MACE-MPA-0 (machine-learned potential) gives a Cd(Mg) center in Ba2MgInGe2 [Pmm2] (sublattice concentration 1/4) a substitution energy of 0.0 eV. LAK predicts that rock-salt ScN (001) [Fm-3m] (film thickness 18.0 Å) has a valence band maximum below the vacuum level of 3.9 eV. rigid-ion Morse (force field) gives Fe2O3 (0001) [R-3c] (film thickness 4.4 Å) a surface energy γ of 3.6 J/m2. Experiment gives Fe2O3 (haematite, R-3c) a mean surface energy of 1.357 J/m² (surface free energy in vacuo). PW91 predicts that TiIrO4 (010) [Cmmm] (film thickness 6.5 Å) (remark: doubtful: it includes the strain energy of another functional's geometry) has a surface energy γ of 0.8 J/m2. PBE+D3(BJ) predicts that a neutral C(i) center in SnSi2C3 [I-4m2] (supercell of 30 atoms) (remark: doubtful: the moment doesn't fit the electron count, so bands are partly filled on this k-mesh) has a total spin moment m_s of the cell of 0.885 μ_B and a maximum atom-resolved spin moment of 0.297 μ_B. GGA-PBEsol predicts that SiGeC2 [Cm] has a formation energy per atom of 0.0 eV per atom. GGA-PBEsol gives a Fe(Co) center (6-fold site) in Ti4Co7Ge6 [Im-3m] (sublattice concentration 1/14) a unit-cell parameter a of 7.568 angstrom, a mean distance between the dopant and its 6 nearest neighbours of 2.365 angstrom and a volume change per atom of -0.102 %. HSE06@PBE predicts that SnGeO4 (100) [Cmmm] (film thickness 9.7 Å) has a calculated direct band gap of 2.154 eV. DFT-LDA predicts that zircon-type HfSiO4 (110) (film thickness 7.0 Å) has a valence band maximum below the vacuum level of 8.0 eV. PW91 gives InGaAsP (010) [Pmc2_1] (film thickness 21.5 Å) a valence band maximum below the vacuum level of 4.9 eV. DFT-LDA gives the (0001) surface of Ni2In3 [P-3m1] (15.7 Å film) an average nearest-neighbor distance of 2.598 angstrom, a film thickness t from the outermost nuclear positions of 14.13 angstrom and a smallest interatomic separation of 2.581 angstrom. GGA-PBE predicts that PtHgPb4 (100) [I422] (film thickness 15.1 Å) has a surface energy γ of 0.3 J/m2. PBE+D3(BJ) gives WMoSSe3 [Pmn2_1] a formation energy per atom of -0.7 eV per atom. HSE gives tetragonal ZrO2 (100) (film thickness 5.4 Å) a calculated direct band gap of 4.140 eV. As measured, ZrO2 (tetragonal, P42/nmc) has a smallest direct gap of 5.87 eV (film, nanostructure, 5 nm layers in Al2O3 nanolaminate, Al2O3 absorption subtracted, optical transmission and reflection). r²SCAN gives L12 AgPt3 [Pm-3m] an electronic DOS in a window of about ±0.4 eV centered on the Fermi energy of 0.849 states/eV per atom. GGA-PBEsol predicts that a neutral Pd(Fe) center (site 2 of 2) in Fe6PtPd [P4/mmm] (relative to the pure elements, supercell of 32 atoms) has a formation energy of -0.2 eV.